Simulation summary

Crystal, Space group, Method, Theoretical lowest direct G₀W₀ quasiparticle gap including SOC [eV], Theoretical offset of the smallest direct gap above the band gap in G0W0 with SOC [eV]
HfNF, "P21/c, monoclinic", G0W0@r2SCAN (with r2SCAN's spin-orbit coupling added), 4.47, 0.45
BaBi2O6, "P-31m, trigonal", G0W0@r2SCAN (with r2SCAN's spin-orbit coupling added), 3.29, 0.05
SrLu2S4, "Pnma, orthorhombic", G0W0@r2SCAN (with r2SCAN's spin-orbit coupling added), 3.25, 0.00
wurtzite MgSe, -, G0W0@r2SCAN (with r2SCAN's spin-orbit coupling added), 4.51, 0.00
BiZrO4, "P-1, triclinic", G0W0@r2SCAN (with r2SCAN's spin-orbit coupling added), 2.32, 0.00
corundum-type Mg4Nb2O9, -, G0W0@r2SCAN (with r2SCAN's spin-orbit coupling added), 6.20, 0.00
Mg2HgCdSe4, I-4, G0W0@r2SCAN (with r2SCAN's spin-orbit coupling added), 2.39, 0.00
AgZn2InTe4, "I-4, tetragonal", G0W0@r2SCAN (with r2SCAN's spin-orbit coupling added), 1.22, 0.00
Ba2Ca2Sb2S, "I4/mmm, tetragonal", G0W0@r2SCAN (with r2SCAN's spin-orbit coupling added), 1.31, 0.00
Rb2TiTeO6, R3, G0W0@r2SCAN (with r2SCAN's spin-orbit coupling added), 4.73, 0.00
KInTe2, "I4/mcm, tetragonal", G0W0@r2SCAN (with r2SCAN's spin-orbit coupling added), 2.40, 0.36
Ag2InBSe4, I-4, G0W0@r2SCAN (with r2SCAN's spin-orbit coupling added), 1.61, 0.06
Mg4ZnO5, "C2/m, monoclinic", G0W0@r2SCAN (with r2SCAN's spin-orbit coupling added), 7.08, 0.54
Al4CO4, "Cmc21, orthorhombic", G0W0@r2SCAN, 6.39, 0.14
SrPbTi2O6, "Amm2, orthorhombic", G0W0@r2SCAN (with r2SCAN's spin-orbit coupling added), 3.49, 0.00
NaScHfO4, Pmc21, G0W0@r2SCAN (with r2SCAN's spin-orbit coupling added), 6.65, 0.00
BiAuO2, "C2/c, monoclinic", G0W0@r2SCAN (with r2SCAN's spin-orbit coupling added), 2.84, 0.00
Bi2GeO5, "Pnma, orthorhombic", G0W0@r2SCAN (with r2SCAN's spin-orbit coupling added), 3.64, 0.51
Zn2TeS, I-42d, G0W0@r2SCAN (with r2SCAN's spin-orbit coupling added), 2.69, 0.00
BaGa2GeS6, "P1, triclinic", G0W0@r2SCAN (with r2SCAN's spin-orbit coupling added), 4.40, 0.10
TlLuTe2, "R-3m, rhombohedral", G0W0@r2SCAN (with r2SCAN's spin-orbit coupling added), 2.26, 1.01
B-Nb2O5, -, G0W0@r2SCAN (with r2SCAN's spin-orbit coupling added), 4.40, 0.15
MgZnS2, P-4m2, G0W0@r2SCAN (with r2SCAN's spin-orbit coupling added), 4.51, 0.00
GaAl2N3, "Cm, monoclinic", G0W0@r2SCAN (with r2SCAN's spin-orbit coupling added), 5.23, 0.00
rhombohedral LaAlO3, "R-3c, rhombohedral", G0W0@r2SCAN (with r2SCAN's spin-orbit coupling added), 6.12, 0.07
LiBC, P63/mmc, G0W0@r2SCAN, 2.05, 0.35
CaTeO4, "Pbcn, orthorhombic", G0W0@r2SCAN (with r2SCAN's spin-orbit coupling added), 5.41, 0.00
SrGeO3, "Pm-3m, cubic", G0W0@r2SCAN (with r2SCAN's spin-orbit coupling added), 3.24, 0.71
SrMgSi, Pnma, G0W0@r2SCAN (with r2SCAN's spin-orbit coupling added), 0.47, 0.03
Na4SiO4, "P-1, triclinic", G0W0@r2SCAN, 6.79, 0.08
NaSrAs, "P-62m, hexagonal", G0W0@r2SCAN (with r2SCAN's spin-orbit coupling added), 1.90, 0.00
TlScO2, "Pmmn, orthorhombic", G0W0@r2SCAN (with r2SCAN's spin-orbit coupling added), 1.24, 0.01